Calculated properties

Calculations on BiCdVO5 (bismuth cadmium vanadium oxide) (space group Pna21) with r2SCAN shifted to the HSE06 gap yield an onset of direct absorption at 1 per μm of 3.99 eV, a theoretical onset above band gap of 0.06 eV, an onset of direct absorption at 10 per μm of 4.40 eV, a direct absorption at 589 nm of 0.00 per μm and an efficiency of an ideal solar cell 0.5 μm thick by direct absorption of 0.0 %.
Calculations on Na3AmCl6 (sodium americium chloride) (space group R3) with r2SCAN+rVV10 shifted to the HSE06 gap yield an onset of direct absorption at 1 per μm of 3.12 eV, a theoretical onset above band gap of 0.03 eV, an onset of direct absorption at 10 per μm of 4.83 eV, a direct absorption at 589 nm of 0.00 per μm and an efficiency of an ideal solar cell 0.5 μm thick by direct absorption of 0.7 %.
With r2SCAN shifted to the HSE06 gap, we obtain for As1 C1 K2 O7 P1 (space group P21/m) an onset of direct absorption at 1 per μm of 5.81 eV, a theoretical onset above band gap of 0.02 eV, an onset of direct absorption at 10 per μm of 5.81 eV, a direct absorption at 589 nm of 0.00 per μm and an efficiency of an ideal solar cell 0.5 μm thick by direct absorption of 0.0 %.
Calculations on Br2 Mg2 S1 (space group R-3m) with r2SCAN+rVV10 shifted to the HSE06 gap yield an onset of direct absorption at 1 per μm of 5.25 eV, a theoretical onset above band gap of 0.22 eV, an onset of direct absorption at 10 per μm of 5.61 eV, a direct absorption at 589 nm of 0.00 per μm and an efficiency of an ideal solar cell 0.5 μm thick by direct absorption of 0.0 %.
With r2SCAN shifted to the HSE06 gap, we obtain for ErTmW2N6 (space group C2/c) (remark: 4f levels left out) an onset of direct absorption at 1 per μm of 3.47 eV, a theoretical onset above band gap of 0.17 eV, an onset of direct absorption at 10 per μm of 3.61 eV, a direct absorption at 589 nm of 0.00 per μm and an efficiency of an ideal solar cell 0.5 μm thick by direct absorption of 1.3 %.
With r2SCAN+rVV10 shifted to the HSE06 gap, we obtain for Sr2MgCl6 (strontium magnesium chloride) (space group P21/c) an onset of direct absorption at 1 per μm of 7.06 eV, a theoretical onset above band gap of 0.10 eV, an onset of direct absorption at 10 per μm of 7.62 eV, a direct absorption at 589 nm of 0.00 per μm and an efficiency of an ideal solar cell 0.5 μm thick by direct absorption of 0.0 %.
Calculations on Rb2CaCuCl5 (rubidium calcium copper chloride) (space group Cmc21) with r2SCAN+rVV10 shifted to the HSE06 gap yield an onset of direct absorption at 1 per μm of 4.18 eV, a theoretical onset above band gap of 0.10 eV, an onset of direct absorption at 10 per μm of 5.86 eV, a direct absorption at 589 nm of 0.00 per μm and an efficiency of an ideal solar cell 0.5 μm thick by direct absorption of 0.0 %.
Calculations on BaCaMgBr6 (barium calcium magnesium bromide) (space group P-31c) with r2SCAN+rVV10 shifted to the HSE06 gap yield an onset of direct absorption at 1 per μm of 5.84 eV, a theoretical onset above band gap of 0.12 eV, an onset of direct absorption at 10 per μm of 6.27 eV, a direct absorption at 589 nm of 0.00 per μm and an efficiency of an ideal solar cell 0.5 μm thick by direct absorption of 0.0 %.
With r2SCAN+rVV10 shifted to the HSE06 gap, we obtain for C18H22MgO14 (space group P-1) an onset of direct absorption at 1 per μm of 4.31 eV, a theoretical onset above band gap of 0.13 eV, an onset of direct absorption at 10 per μm of 4.37 eV, a direct absorption at 589 nm of 0.00 per μm and an efficiency of an ideal solar cell 0.5 μm thick by direct absorption of 0.0 %.
Calculations on Ba3SrNb2O9 (space group P63/mmc) with r2SCAN shifted to the HSE06 gap yield an onset of direct absorption at 1 per μm of 5.17 eV, a theoretical onset above band gap of 0.20 eV, an onset of direct absorption at 10 per μm of 5.80 eV, a direct absorption at 589 nm of 0.00 per μm and an efficiency of an ideal solar cell 0.5 μm thick by direct absorption of 0.0 %.
With r2SCAN shifted to the HSE06 gap, we obtain for Na2GaF5 (sodium gallium fluoride) (space group Cmcm) an onset of direct absorption at 1 per μm of 8.55 eV, a theoretical onset above band gap of 0.47 eV, an onset of direct absorption at 10 per μm of 8.93 eV, a direct absorption at 589 nm of 0.00 per μm and an efficiency of an ideal solar cell 0.5 μm thick by direct absorption of 0.0 %.
With r2SCAN shifted to the HSE06 gap, we obtain for Be1 O3 Se1 (space group Pbca) an onset of direct absorption at 1 per μm of 6.39 eV, a theoretical onset above band gap of 0.21 eV, an onset of direct absorption at 10 per μm of 6.62 eV, a direct absorption at 589 nm of 0.00 per μm and an efficiency of an ideal solar cell 0.5 μm thick by direct absorption of 0.0 %.
With r2SCAN+rVV10 shifted to the HSE06 gap, we obtain for C13H14N2O2S (space group P21) an onset of direct absorption at 1 per μm of 4.23 eV, a theoretical onset above band gap of 0.05 eV, an onset of direct absorption at 10 per μm of 4.32 eV, a direct absorption at 589 nm of 0.00 per μm and an efficiency of an ideal solar cell 0.5 μm thick by direct absorption of 0.0 %.
With r2SCAN+rVV10 shifted to the HSE06 gap, we obtain for HgC4N2H4Br2 (space group Imma) an onset of direct absorption at 1 per μm of 3.28 eV, a theoretical onset above band gap of 0.25 eV, an onset of direct absorption at 10 per μm of 3.90 eV, a direct absorption at 589 nm of 0.00 per μm and an efficiency of an ideal solar cell 0.5 μm thick by direct absorption of 2.3 %.
Calculations on HgCdBr3 (mercury cadmium bromide) (space group C2/m) with r2SCAN+rVV10 shifted to the HSE06 gap yield an onset of direct absorption at 1 per μm of 3.57 eV, a theoretical onset above band gap of 0.05 eV, an onset of direct absorption at 10 per μm of 3.83 eV, a direct absorption at 589 nm of 0.00 per μm and an efficiency of an ideal solar cell 0.5 μm thick by direct absorption of 1.0 %.
Calculations on Cm(OH)2Br (space group P21/m) with r2SCAN shifted to the HSE06 gap yield an onset of direct absorption at 1 per μm of 5.57 eV, a theoretical onset above band gap of 0.08 eV, an onset of direct absorption at 10 per μm of 5.80 eV, a direct absorption at 589 nm of 0.00 per μm and an efficiency of an ideal solar cell 0.5 μm thick by direct absorption of 0.0 %.
Calculations on C12H18O4 (space group P-1) with r2SCAN+rVV10 shifted to the HSE06 gap yield an onset of direct absorption at 1 per μm of 6.53 eV, a theoretical onset above band gap of 0.03 eV, an onset of direct absorption at 10 per μm of 6.95 eV, a direct absorption at 589 nm of 0.00 per μm and an efficiency of an ideal solar cell 0.5 μm thick by direct absorption of 0.0 %.
Calculations on C2H4N4O3S (space group P21/c) with r2SCAN+rVV10 shifted to the HSE06 gap yield an onset of direct absorption at 1 per μm of 4.78 eV, a theoretical onset above band gap of 0.41 eV, an onset of direct absorption at 10 per μm of 5.27 eV, a direct absorption at 589 nm of 0.00 per μm and an efficiency of an ideal solar cell 0.5 μm thick by direct absorption of 0.0 %.
With r2SCAN shifted to the HSE06 gap, we obtain for C2 Li1 O6 Pr1 (space group C2/c) (remark: 4f levels left out) an onset of direct absorption at 1 per μm of 7.01 eV, a theoretical onset above band gap of 0.24 eV, an onset of direct absorption at 10 per μm of 7.57 eV, a direct absorption at 589 nm of 0.00 per μm and an efficiency of an ideal solar cell 0.5 μm thick by direct absorption of 0.0 %.
Calculations on Tl2SrHgBr6 (thallium strontium mercury bromide) (space group R3) with r2SCAN+rVV10 shifted to the HSE06 gap yield an onset of direct absorption at 1 per μm of 3.38 eV, a theoretical onset above band gap of 0.15 eV, an onset of direct absorption at 10 per μm of 3.47 eV, a direct absorption at 589 nm of 0.00 per μm and an efficiency of an ideal solar cell 0.5 μm thick by direct absorption of 1.7 %.
Calculations on C10H10Cl4I2N2O2U (space group C2/m) with r2SCAN+rVV10 shifted to the HSE06 gap yield an onset of direct absorption at 1 per μm of 3.98 eV, a theoretical onset above band gap of 0.31 eV, an onset of direct absorption at 10 per μm of 4.54 eV, a direct absorption at 589 nm of 0.00 per μm and an efficiency of an ideal solar cell 0.5 μm thick by direct absorption of 0.1 %.
With r2SCAN shifted to the HSE06 gap, we obtain for MgZn2F6 (space group P-31m) an onset of direct absorption at 1 per μm of 7.84 eV, a theoretical onset above band gap of 0.77 eV, an onset of direct absorption at 10 per μm of 8.71 eV, a direct absorption at 589 nm of 0.00 per μm and an efficiency of an ideal solar cell 0.5 μm thick by direct absorption of 0.0 %.
Calculations on Au1 Rb1 S3 Si1 (space group C2/m) with r2SCAN+rVV10 shifted to the HSE06 gap yield an onset of direct absorption at 1 per μm of 3.34 eV, a theoretical onset above band gap of 0.65 eV, an onset of direct absorption at 10 per μm of 4.33 eV, a direct absorption at 589 nm of 0.00 per μm and an efficiency of an ideal solar cell 0.5 μm thick by direct absorption of 2.2 %.
With r2SCAN+rVV10 shifted to the HSE06 gap, we obtain for Ba1 Ge1 S3 (space group P21/c) an onset of direct absorption at 1 per μm of 3.68 eV, a theoretical onset above band gap of 0.22 eV, an onset of direct absorption at 10 per μm of 3.98 eV, a direct absorption at 589 nm of 0.00 per μm and an efficiency of an ideal solar cell 0.5 μm thick by direct absorption of 0.6 %.
With r2SCAN+U shifted to the HSE06 gap, we obtain for Ag2MgMnCl6 (silver magnesium manganese chloride) (space group R3) an onset of direct absorption at 1 per μm of 4.93 eV, a theoretical onset above band gap of 0.54 eV, an onset of direct absorption at 10 per μm of 5.39 eV, a direct absorption at 589 nm of 0.00 per μm and an efficiency of an ideal solar cell 0.5 μm thick by direct absorption of 0.0 %.
With r2SCAN shifted to the HSE06 gap, we obtain for Ba2TmO3Cl (space group P4/nmm) (remark: 4f levels left out) an onset of direct absorption at 1 per μm of 5.62 eV, a theoretical onset above band gap of 0.67 eV, an onset of direct absorption at 10 per μm of 6.34 eV, a direct absorption at 589 nm of 0.00 per μm and an efficiency of an ideal solar cell 0.5 μm thick by direct absorption of 0.0 %.
Calculations on NaMo6Cl13 (space group P-1) with r2SCAN+U+rVV10 shifted to the HSE06 gap yield an onset of direct absorption at 1 per μm of 3.62 eV, a theoretical onset above band gap of 0.06 eV, an onset of direct absorption at 10 per μm of 3.69 eV, a direct absorption at 589 nm of 0.00 per μm and an efficiency of an ideal solar cell 0.5 μm thick by direct absorption of 0.8 %.
Calculations on C10H9ClCuN2O5 (space group C2/m) with r2SCAN+rVV10 shifted to the HSE06 gap yield an onset of direct absorption at 1 per μm of 4.36 eV, a theoretical onset above band gap of 0.92 eV, an onset of direct absorption at 10 per μm of 4.77 eV, a direct absorption at 589 nm of 0.00 per μm and an efficiency of an ideal solar cell 0.5 μm thick by direct absorption of 0.1 %.
With r2SCAN+rVV10 shifted to the HSE06 gap, we obtain for formic acid (CH2O2) an onset of direct absorption at 1 per μm of 7.23 eV, a theoretical onset above band gap of 0.29 eV, an onset of direct absorption at 10 per μm of 7.86 eV, a direct absorption at 589 nm of 0.00 per μm and an efficiency of an ideal solar cell 0.5 μm thick by direct absorption of 0.0 %.
Calculations on Cs1 Ge1 S4 Y1 (space group P21/m) with r2SCAN+rVV10 shifted to the HSE06 gap yield an onset of direct absorption at 1 per μm of 3.70 eV, a theoretical onset above band gap of 0.52 eV, an onset of direct absorption at 10 per μm of 4.24 eV, a direct absorption at 589 nm of 0.00 per μm and an efficiency of an ideal solar cell 0.5 μm thick by direct absorption of 0.7 %.
Calculations on K2HfBr4Cl2 (space group C2/m) with r2SCAN+rVV10 shifted to the HSE06 gap yield an onset of direct absorption at 1 per μm of 4.58 eV, a theoretical onset above band gap of 0.20 eV, an onset of direct absorption at 10 per μm of 4.72 eV, a direct absorption at 589 nm of 0.00 per μm and an efficiency of an ideal solar cell 0.5 μm thick by direct absorption of 0.0 %.
With r2SCAN shifted to the HSE06 gap, we obtain for BaMgZnO3 (space group Cmcm) an onset of direct absorption at 1 per μm of 4.72 eV, a theoretical onset above band gap of 0.80 eV, an onset of direct absorption at 10 per μm of 5.27 eV, a direct absorption at 589 nm of 0.00 per μm and an efficiency of an ideal solar cell 0.5 μm thick by direct absorption of 0.0 %.